Calculated properties

a-InGaZnO4, Zn atom (bonded to 5 O; 3.45 Å from the defect) at interstitial H (charge +1; as a hydroxyl; nearest metals In at 2.4 Å, In at 2.7 Å, Zn at 2.8 Å, Ga at 2.8 Å and In at 2.9 Å) | LAK on r²SCAN geometries (remark: such values missed their lab check; a learned potential made the glass; the sign means little, as η is near 1) | zinc-67 quadrupolar coupling C_Q: -11.5 MHz
hydroxylated α-Al2O3(0001) termination with 15.3 μ-OH/nm², F atom (bonded to B; accepting 2 H bonds from O; one of 3 alike) of intact adsorbed BF3, adsorption density 0.73 nm⁻² | r²SCAN on r²SCAN+rVV10 geometries | atoms-in-molecules (AIM) charge on F in the ground state: -0.85 e | Q_Bader of F (final state, incl. core-hole charge): -0.02 e | extra electrons in the adsorbate's Bader volumes with the core hole relative to the ground state (overestimate of charge transfer): 0.11 | CLS_max − CLS_min for F 1s over like atoms (initial state): 0.32 eV